Computed values

trigonal InAlPBi (space group P3m1, #156), on the lattice of InAlPSb | HSE06 | calculated band-gap energy: 0.00 eV
tetragonal Zr2PtSiGe (space group I4/m, #87) | PET-OMat-S (machine-learned potential) (remark: without LO-TO splitting) | highest-frequency Γ mode without LO–TO splitting: 384 cm-1
triclinic C22H10Cl4N2 (space group P-1, #2), at 2 GPa | PBEsol+D3(BJ) | calculated band-gap energy: 1.36 eV
orthorhombic Mn2Pd3Au3 (space group Pmmm, #47) | HSE06 | calculated band-gap energy: 0.00 eV
hexagonal Sb3Te4 (space group P6_3/m, #176) | r²SCAN | volumetric mass density: 5.892 g/cm^3 | nearest-neighbor distance averaged over all atoms: 2.936 Å | unit cell dimension a: 11.30 Å | cell length c: 4.466 Å | avg. 1NN shell distance (Te site): 3.095 Å
tetragonal NbNi4Pd2Zn (space group P-4m2, #115) | GGA-PBEsol | heat of formation: -0.31 eV atom⁻¹
cubic FeIr2Ga (space group Fm-3m, #225), at 6 GPa | SevenNet-0 (machine-learned potential) | atomic volume: 13.6 Å³/atom
Ti2NbN3 (space group Immm), -1% biaxial strain in the (010) plane | PET-MAD-S 1.6 (machine-learned potential) | energy relative to the unstrained structure: 4.018 meV/atom | mean in-plane stress σ∥ (positive = tensile): -6.682 GPa
rhombohedral Mg2Mn2S3Te (space group R3m, #160) | r²SCAN | heat of formation: -1.15 eV atom⁻¹
triclinic CH3N3O2S (space group P-1, #2) | HSE06+BSE | Eb (lowest direct exciton): 3.940 eV | spectral position of the lowest-energy bright exciton: 4.337 eV
LaLuO3 (space group P2/c) | GGA-PBEsol | heat of formation: -3.48 eV atom⁻¹
cubic NiSi2 (space group Fm-3m, #225) | PET-OMat-S (machine-learned potential) | aggregate compressional wave velocity VP: 6.373 km s⁻¹ | aggregate shear-wave velocity VS: 2.868 km s⁻¹ | θD from the mean sound velocity: 406.1 K